Computed values

* a rearranged form of amorphous InGaZnO4 with OH, after adsorbing 3.4 HF per nm², 1.16 nm² cell: r2SCAN+rVV10 (remark: a rebuilt layer, which a real surface needn't reach; from a provisional projection; one patch of a glass that a learned potential made) mean ICOHP of the intact back bonds to Ga, In, Zn before the modification (surface O bonded to 1 H of the added atoms) -4.85 eV, mean ICOHP of the intact back bonds to Ga, In, Zn after the modification (surface O bonded to 1 H of the added atoms) -3.79 eV